First-principles data

* NaMnCuAsTe in P3m1, #156: r²SCAN maximum atomic magnetic moment μ_max 3.98 μB, net magnetization 0.42 T, magnitude of the spin polarization at the Fermi level 59 %, energy change from FM to the most stable non-FM ordering 12 meV per magnetic atom
* ZrTiCrMn3 in P63mc, #186, (11-20) slab: r²SCAN γ_surf 1.94 J/m²
* TiVMnC in I4mm, #107, (110) slab: r²SCAN work function φ 4.43 eV
* Sr3Fe2B4C4AsP in Aea2, #41: GGA-PBEsol density 4.76 g/cm³, energy relative to the most stable decomposition products 85 meV atom⁻¹, density of states at the Fermi level 0.16 per eV per atom
* Cu3VS3 in Cm: r2SCAN+rVV10 atomic volume 17.7 Å3/atom
* ScRe2C2 in P-3m1, (01-12) surface: r²SCAN work function φ 3.91 eV
* Sr3VSb3 in I-4m2, #119: r²SCAN density 4.56 g/cm³, energy relative to the most stable decomposition products 179 meV atom⁻¹, E_coh 3.38 eV per atom, density of states at the Fermi level 0.50 per eV per atom
* Pb2AsI in R-3m, #166: r2SCAN+rVV10 E_f -0.37 eV per atom
* VSCl in Cc: a test of r2SCAN+rVV10's magnetic order (no splitting calculated) (remark: not an altermagnet) average altermagnetic splitting ⟨ΔE⟩ from HSE06 0.000 eV
* Sr2CrOsO6 in R-3: r²SCAN density 7.18 g/cm³, energy relative to the most stable decomposition products -80 meV atom⁻¹, E_coh 5.63 eV per atom
* WB2O5 in P21/c, #14: r2SCAN+U bulk elastic modulus 244 GPa
* CdPo (cadmium polonide) in F-43m, #216: r²SCAN modulus of elasticity in shear 11 GPa, Young's modulus 31 GPa